{"compound": "Si-I", "system": "Se–O defect pair (Se_Si–O_i)", "method": "HSE06", "remark": "shallow levels aren't counted", "highest stable charge state q_max [e]": 2, "lowest stable charge state [e]": 0}
{"compound": "Sc2Te3", "space_group": "Fddd", "system": "neutral missing Te atom, Wyck. 32h, x/a = 0.12, y/b = 0.37, z/c = 0.54, Te-rich chemical potentials", "method": "r2SCAN+rVV10", "unrelaxed E_form [eV]": 3.68, "change in total magnetic moment [μB]": 0.0}